Computed values

- gas-phase protolysis Ir(cod)Cp + HCl → Ir(cod)Cl + CpH, cod: 1,5-cyclooctadiene: PW6B95-D3(BJ) on a saddle from the learned potential OrbMol-v2 (remark: not checked against measurements; DFT didn't confirm this saddle) Eel(TS) − ΣE_el(isolated reactants) for the singlet path 85.1 kJ/mol